Calculated properties

gaseous GeCl3(acac), name: (acetylacetonato)trichlorogermane by binary-encounter-Bethe (BEB) theory on G0W0 levels//ωB97X-D3(BJ) (remark: not checked against measurements) → total ionization cross section at an incident electron energy of 70 eV 28.3 Å², total ionization cross section at an incident electron energy of 100 eV 27.6 Å², total ionization cross section at an incident electron energy of 200 eV 21.8 Å², total ionization cross section at an incident electron energy of 500 eV 12.8 Å², total ionization cross section at an incident electron energy of 1000 eV 7.73 Å²
gaseous RuCl2(CO)4, name: tetracarbonyldichlororuthenium by binary-encounter-Bethe (BEB) theory on G0W0 levels//ωB97X-D3(BJ) (remark: not checked against measurements) → total ionization cross section at an incident electron energy of 70 eV 23.9 Å², total ionization cross section at an incident electron energy of 100 eV 23.7 Å², total ionization cross section at an incident electron energy of 200 eV 19.5 Å², total ionization cross section at an incident electron energy of 500 eV 11.8 Å², total ionization cross section at an incident electron energy of 1000 eV 7.24 Å²
gaseous Zr(NH2)2(NMe2)2, name: diamidobis(dimethylamido)zirconium by binary-encounter-Bethe (BEB) theory on G0W0 levels//ωB97X-D3(BJ) (remark: not checked against measurements) → total ionization cross section at an incident electron energy of 70 eV 29.1 Å², total ionization cross section at an incident electron energy of 100 eV 28.2 Å², total ionization cross section at an incident electron energy of 200 eV 22.3 Å², total ionization cross section at an incident electron energy of 500 eV 13.0 Å², total ionization cross section at an incident electron energy of 1000 eV 7.90 Å²
gaseous RuH(PF3)3, name: hydridotris(trifluorophosphine)ruthenium by binary-encounter-Bethe (BEB) theory on G0W0 levels//ωB97X-D3(BJ) (remark: not checked against measurements) → total ionization cross section at an incident electron energy of 70 eV 22.9 Å², total ionization cross section at an incident electron energy of 100 eV 23.9 Å², total ionization cross section at an incident electron energy of 200 eV 21.2 Å², total ionization cross section at an incident electron energy of 500 eV 13.6 Å², total ionization cross section at an incident electron energy of 1000 eV 8.59 Å²
gaseous VI2, name: vanadium diiodide by binary-encounter-Bethe (BEB) theory on G0W0 levels//ωB97X-D3(BJ) (remark: not checked against measurements) → total ionization cross section at an incident electron energy of 70 eV 14.5 Å², total ionization cross section at an incident electron energy of 100 eV 13.4 Å², total ionization cross section at an incident electron energy of 200 eV 10.1 Å², total ionization cross section at an incident electron energy of 500 eV 5.74 Å², total ionization cross section at an incident electron energy of 1000 eV 3.44 Å²
gaseous SiH3(dmae), name: (2-dimethylaminoethoxy)silane by binary-encounter-Bethe (BEB) theory on G0W0 levels//ωB97X-D3(BJ) (remark: not checked against measurements) → total ionization cross section at an incident electron energy of 70 eV 19.8 Å², total ionization cross section at an incident electron energy of 100 eV 19.3 Å², total ionization cross section at an incident electron energy of 200 eV 15.3 Å², total ionization cross section at an incident electron energy of 500 eV 8.96 Å², total ionization cross section at an incident electron energy of 1000 eV 5.43 Å²
gaseous ZnMe2, name: dimethylzinc by binary-encounter-Bethe (BEB) theory on G0W0 levels//ωB97X-D3(BJ) (remark: not checked against measurements) → total ionization cross section at an incident electron energy of 70 eV 9.68 Å², total ionization cross section at an incident electron energy of 100 eV 9.56 Å², total ionization cross section at an incident electron energy of 200 eV 7.96 Å², total ionization cross section at an incident electron energy of 500 eV 5.04 Å², total ionization cross section at an incident electron energy of 1000 eV 3.20 Å²
gaseous AlPhCl, name: chloro(phenyl)aluminium by binary-encounter-Bethe (BEB) theory on G0W0 levels//ωB97X-D3(BJ) (remark: not checked against measurements) → total ionization cross section at an incident electron energy of 70 eV 20.8 Å², total ionization cross section at an incident electron energy of 100 eV 19.8 Å², total ionization cross section at an incident electron energy of 200 eV 15.2 Å², total ionization cross section at an incident electron energy of 500 eV 8.71 Å², total ionization cross section at an incident electron energy of 1000 eV 5.23 Å²
gaseous Co(PF3)3, name: tris(trifluorophosphine)cobalt by binary-encounter-Bethe (BEB) theory on G0W0 levels//ωB97X-D3(BJ) (remark: not checked against measurements) → total ionization cross section at an incident electron energy of 70 eV 20.4 Å², total ionization cross section at an incident electron energy of 100 eV 21.9 Å², total ionization cross section at an incident electron energy of 200 eV 20.1 Å², total ionization cross section at an incident electron energy of 500 eV 13.5 Å², total ionization cross section at an incident electron energy of 1000 eV 8.63 Å²
gaseous RuCl2Br2, name: dibromodichlororuthenium by binary-encounter-Bethe (BEB) theory on G0W0 levels//ωB97X-D3(BJ) (remark: not checked against measurements) → total ionization cross section at an incident electron energy of 70 eV 20.5 Å², total ionization cross section at an incident electron energy of 100 eV 19.6 Å², total ionization cross section at an incident electron energy of 200 eV 15.2 Å², total ionization cross section at an incident electron energy of 500 eV 8.73 Å², total ionization cross section at an incident electron energy of 1000 eV 5.24 Å²
gaseous Zn(NH2)2, name: diamidozinc by binary-encounter-Bethe (BEB) theory on G0W0 levels//ωB97X-D3(BJ) (remark: not checked against measurements) → total ionization cross section at an incident electron energy of 70 eV 8.41 Å², total ionization cross section at an incident electron energy of 100 eV 8.52 Å², total ionization cross section at an incident electron energy of 200 eV 7.42 Å², total ionization cross section at an incident electron energy of 500 eV 4.86 Å², total ionization cross section at an incident electron energy of 1000 eV 3.12 Å²
gaseous ScEtCl2, name: dichloro(ethyl)scandium by binary-encounter-Bethe (BEB) theory on G0W0 levels//ωB97X-D3(BJ) (remark: not checked against measurements) → total ionization cross section at an incident electron energy of 70 eV 16.7 Å², total ionization cross section at an incident electron energy of 100 eV 16.0 Å², total ionization cross section at an incident electron energy of 200 eV 12.4 Å², total ionization cross section at an incident electron energy of 500 eV 7.18 Å², total ionization cross section at an incident electron energy of 1000 eV 4.32 Å²
gaseous InH2(NEtMe), name: (ethylmethylamido)dihydridoindium by binary-encounter-Bethe (BEB) theory on G0W0 levels//ωB97X-D3(BJ) (remark: not checked against measurements) → total ionization cross section at an incident electron energy of 70 eV 16.9 Å², total ionization cross section at an incident electron energy of 100 eV 16.5 Å², total ionization cross section at an incident electron energy of 200 eV 13.2 Å², total ionization cross section at an incident electron energy of 500 eV 7.87 Å², total ionization cross section at an incident electron energy of 1000 eV 4.81 Å²
gaseous LaH(NHMe)2, name: hydridobis(methylamido)lanthanum by binary-encounter-Bethe (BEB) theory on G0W0 levels//ωB97X-D3(BJ) (remark: not checked against measurements) → total ionization cross section at an incident electron energy of 70 eV 19.2 Å², total ionization cross section at an incident electron energy of 100 eV 18.3 Å², total ionization cross section at an incident electron energy of 200 eV 14.2 Å², total ionization cross section at an incident electron energy of 500 eV 8.17 Å², total ionization cross section at an incident electron energy of 1000 eV 4.91 Å²